Computed values

an adlayer of atomic Al on Rh(211), 1.07 nm² cell by rev-vdW-DF2 (remark: not checked against measurements) → average formation energy per adsorbate at a coverage of 16.9 nm⁻², relative to bulk Al -1.16 eV
adlayer of TaCp on Al-terminated Al3Ta(110), 1.86 nm² surface supercell by optB88-vdW//rev-vdW-DF2 (remark: not checked against measurements; at best metastable in rev-vdW-DF2; a forced packing, past saturation) → E_f per adsorbate at 4.8 nm⁻² (average, referenced to Ta(s), CH4(g) and H2(g)) 5.76 eV